We ran r2SCAN+rVV10 on the band of the rock of CH3 bonded to N (the 3rd highest in wavenumber of 3 such; 4 modes per cell) at the reacting site before the step O-Hf(C5H5)(NMe2)2* → O-HfH(C5H5)(NMe2)* + MeN=CH2 (earlier: HfCp(NMe2)3 binds at O-H and loses NMe2 as HNMe2) on α-cristobalite SiO2(101) surface with 4.9 single silanol groups per nm² (A_cell = 1.6 nm²) (remark: not checked against measurements) and found that its surface-normal component of the infrared intensity per cell is 20 km/mol.

When the band of the Si-H stretch of SiH bonded to three Si (2 modes per cell) at the reacting site after the step SbH3(g) → SbH2* + H* (at two bonded surface atoms (bare Si and bare Si)) on Si(110) slab with H atoms on the remaining surface sites (A_cell = 1.3 nm²) is calculated with PBEsol (remark: not checked against measurements; the product may have lower forms), the surface-normal component of the infrared intensity per cell is 12 km/mol.